## a free-standing (111) film of 5 cation layers cut from monoclinic (P21/c) HfO2, with 3 HCl taken up on each face per 49 Å² cell
one-shot HSE06 on r2SCAN+rVV10 orbitals and geometries results
remark: this method missed its lab check; sensitive to the arrangement of H; the k-mesh can miss a band edge
IP (bulk VBM, higher-vacuum-level side): 9.02 eV
depth of the bulk valence band maximum below the lower of the two surface vacuum levels: 8.96 eV

## freestanding Hf0.5Zr0.5O2 membrane with (011) faces and 8 cation layers, derived from the polar oIII polymorph (Pca2_1), polar axis c, Hf and Zr in alternate planes, in-plane lattice relaxed, with areas as cut, with 1 × (OH⁻ added on the positive face and H⁺ added on the negative face) per 37 Å² cell
HSE06 on r2SCAN+rVV10 geometries results
remark: not checked against measurements; sensitive to the arrangement of H; the k-mesh can miss a band edge
ionization potential (IP) on the positive-polarization side: 7.90 eV
ionisation energy at the polarisation's negative face: 6.74 eV
electron affinity (EA) on the face with positive polarisation charge: 2.64 eV
E_vac − E_CBM at the negative polar face: 1.48 eV
calculated energy gap (counting any surface states): 5.3 eV

## freestanding ZrO2 membrane with (010) faces and 6 cation layers, derived from the polar oIII polymorph (Pca2_1), polar axis along c, 1 O replaced by NH on each surface per 27 Å² cell
HSE06 on r2SCAN+rVV10 geometries results
remark: this method missed its lab check; sensitive to the arrangement of H; the k-mesh can miss a band edge
ionisation potential from the bulk valence band maximum averaged over the two faces: 7.56 eV